{"compound": "pristine CoSi2(111) terminated by a complete Si–Co–Si triple layer", "system": "surface Co atom (bonded to H and 7 Si; 0.6 Å below the adsorbate-free surface's top heavy atom) beside reacted H2Se (split into HSe (on Co and Si) and H (on Co)), adsorbed at a surface density of 0.91 × 10¹⁴ per cm²", "method": "RPBE ΔSCF on r2SCAN+rVV10 geometries", "remark": "its lab check passed, but had no case like this; other products may be lower", "core-level Co 2p3/2 binding-energy shift (relative to the substrate's own line) [eV]": 0.00}
{"compound": "bare Co(0001)", "system": "surface Co atom (bonded to 9 Co, and to Al of the adsorbate; level with the adsorbate-free surface's top heavy atom; one of 3 alike) beside reacted AlEt3 (split into C4H10Al (on Co) and C2H5 (on Co)), coverage 1.19 per nm²", "method": "RPBE ΔSCF on r2SCAN+rVV10 geometries", "remark": "its lab check passed, but had no case like this; other products may be lower; about the mean of a spin-split line", "core-level Co 2p3/2 binding-energy shift (relative to the substrate's own line) [eV]": -0.11}